Computed values

1. WOCl₄(ads) on clean Co(0001), coverage 1.19 per nm², intact: r²SCAN+rVV10 (remark: partly dissociated, with a bond stretched by over 18%; at best metastable, as a reacted form is lower in r2SCAN+rVV10) min. d(W–Co), adsorbate W to surface Co 2.52 Å, min. d(Cl–Co), adsorbate Cl to surface Co 2.31 Å, min. d(O–Co), adsorbate O to surface Co 2.08 Å, largest W-Cl bond length change, adsorbed minus free molecule 0.536 Å, largest W-O bond length change, adsorbed minus free molecule 0.058 Å